K2PbSeS (P21/m) by r2SCAN+rVV10 shifted to the HSE06 gap -> refractive index at 589 nm (at 12° from a) 2.38, refractive index at 589 nm (at 25° from c) 2.90, refractive index at 589 nm (along b) 2.94
AgSbF₆ (R3̄) by r2SCAN shifted to the HSE06 gap -> refractive index at 589 nm (across c) 1.50, refractive index at 589 nm (along c) 1.52
ZnMo2O4 (P-1) by r2SCAN+U shifted to the HSE06 gap -> refractive index at 589 nm (at 36° from b) 1.70, refractive index at 589 nm (at 45° from a) 1.93, refractive index at 589 nm (at 16° from c) 2.22
CsS₃ (P1̄) by r2SCAN+rVV10 shifted to the HSE06 gap -> refractive index at 589 nm (at 18° from c) 1.95, refractive index at 589 nm (at 21° from a) 2.42, refractive index at 589 nm (at 12° from b) 2.51
Fr₂LiCr₃F₁₂ (R3̄m) by r2SCAN+U shifted to the HSE06 gap -> refractive index at 589 nm (across c) 1.55, refractive index at 589 nm (along c) 1.59
AcIBr2 (Cmcm) by r2SCAN+rVV10 shifted to the HSE06 gap -> refractive index at 589 nm (along a) 2.19, refractive index at 589 nm (along b) 2.18, refractive index at 589 nm (along c) 2.13
BaPbTeSe (P4/mmm) by r2SCAN shifted to the HSE06 gap + spin-orbit coupling -> refractive index at 589 nm (across c) 4.30, refractive index at 589 nm (along c) 4.55
TbYNBr₃ (C2/m) by r2SCAN+rVV10 shifted to the HSE06 gap -> refractive index at 589 nm (at 22° from a) 2.11, refractive index at 589 nm (along b) 2.14, refractive index at 589 nm (at 54° from c) 2.18
LiIrAg2H6 (P-3m1) by r2SCAN shifted to the HSE06 gap -> refractive index at 589 nm (across c) 2.22, refractive index at 589 nm (along c) 1.93
NaCd(BF₄)F₂ (C2) by r2SCAN shifted to the HSE06 gap -> refractive index at 589 nm (along b) 1.40, refractive index at 589 nm (at 36° from c) 1.40, refractive index at 589 nm (at 38° from a) 1.41
ZnCrSiO5 (P-1) by r2SCAN+U shifted to the HSE06 gap -> refractive index at 589 nm (at 37° from b) 2.12, refractive index at 589 nm (at 52° from a) 2.31, refractive index at 589 nm (along c) 3.02
ZrS₂Br₂ (P1̄) by r2SCAN+rVV10 shifted to the HSE06 gap -> refractive index at 589 nm (at 45° from c) 2.39, refractive index at 589 nm (at 21° from a) 2.44, refractive index at 589 nm (at 23° from b) 2.50